Computed values

CuCdVO4 (Cmcm) was studied in r²SCAN shifted to the HSE06 gap, where its static refractive index n(0) equals 2.32, its high-frequency dielectric constant equals 5.39, its RI at 589 nm equals 2.55, its long-wavelength birefringence equals 0.409, its Δn(589 nm) equals 0.669 and its direct absorption onset at α = 1 μm⁻¹ equals 2.43 eV. LaCuZnP2 (P3m1) was studied in r2SCAN meta-GGA, where its La 5d electron count per atom (filled states) equals 2.1, its La 4f electron count per atom (filled states) equals 0.2, its centroid of the occupied La 4f PDOS (E_VBM = 0) equals -2.02 eV, its Cu 3d electron count per atom (filled states) equals 9.7, its centroid of the occupied Cu 3d PDOS (E_VBM = 0) equals -2.91 eV and its Zn 3d electron count per atom (filled states) equals 10. Within r²SCAN+rVV10 shifted to the HSE06 gap, ErI2Br (C2/m) (remark: 4f levels left out) is found to have a direct absorption onset at α = 1 μm⁻¹ of 4.18 eV, a calculated E_onset − Eg of 0.44 eV, a direct absorption onset at α = 10 μm⁻¹ of 4.41 eV, a direct optical absorption coefficient α at λ = 589 nm of 0.00 per μm and an ideal solar conversion efficiency of a 0.5 micron thick PV cell without phonon-assisted absorption of 0.0 %. Ta3V2Ga3 (P6_3/mcm) was studied in r2SCAN meta-GGA, where its Ga 4p electron count per atom (filled states) equals 2.5 and its occupied Ga 4p band centre relative to EF equals -3.06 eV. Within r²SCAN+rVV10, Ba4PdPtBr2 (P2/m) is found to have an atomic volume of 36 Å³/atom. Within r2SCAN meta-GGA, Rh2NbIn (I4/mmm) is found to have an incompressibility of 211 GPa. Ca2ZnP2 (P6_3/mmc) was studied in r²SCAN + spin-orbit coupling, where its spin splitting of the valence band equals 0.00 meV, its spin-splitting parameter α of the valence band equals 0.00 eV Å, its conduction-band spin splitting equals 0.00 meV and its coefficient α of the linear-in-k spin splitting in the conduction band equals 0.00 eV Å. BiMnO4 (Cmcm) was studied in r²SCAN+U shifted to the HSE06 gap, where its static refractive index n(0) equals 2.38, its high-frequency dielectric constant equals 5.68, its RI at 589 nm equals 2.59, its long-wavelength birefringence equals 0.192, its Δn(589 nm) equals 0.292 and its direct absorption onset at α = 1 μm⁻¹ equals 2.49 eV.